First-principles data

| compound | symmetry | method | result |
|---|---|---|---|
| Ca3Pt7Si4 | C2/m | r²SCAN | Fermi-level density of states g(E_F) in the presence of SOC 0.36 per eV per atom; cohesive energy including spin-orbit coupling 5.32 eV/atom |
| YPt3Zn2 | No. 191 | r²SCAN | Fermi-level density of states g(E_F) in the presence of SOC 0.43 per eV per atom; cohesive energy including spin-orbit coupling 4.59 eV/atom |
| Ag2Te2Se | No. 2 | r²SCAN+rVV10 | Fermi-level density of states g(E_F) in the presence of SOC 0.16 per eV per atom |
| Ti2Ta4W3 | P-3m1 | r²SCAN | Fermi-level density of states g(E_F) in the presence of SOC 0.90 per eV per atom; cohesive energy including spin-orbit coupling 6.93 eV/atom |
| ordered VW0.5Mo0.5 | No. 225 | r²SCAN | Fermi-level density of states g(E_F) in the presence of SOC 0.72 per eV per atom |
| Sr2Zn3In4Sn | P-4m2 | r²SCAN | Fermi-level density of states g(E_F) in the presence of SOC 0.25 per eV per atom |
| HfZrAg | No. 107 | r²SCAN | Fermi-level density of states g(E_F) in the presence of SOC 0.42 per eV per atom |
| Sc2Ru3Sn5 | No. 217 | r²SCAN | Fermi-level density of states g(E_F) in the presence of SOC 0.46 per eV per atom |
| Y4Ga3Sn | No. 25 | r²SCAN | Fermi-level density of states g(E_F) in the presence of SOC 0.56 per eV per atom |
| Mo2FePt | No. 47 | r²SCAN | Fermi-level density of states g(E_F) in the presence of SOC 0.74 per eV per atom |
| CePt2Al2 | No. 129 | r²SCAN | Fermi-level density of states g(E_F) in the presence of SOC 0.77 per eV per atom |
| Mg3HfRh4 | No. 166 | r²SCAN | Fermi-level density of states g(E_F) in the presence of SOC 0.39 per eV per atom; cohesive energy including spin-orbit coupling 4.76 eV/atom |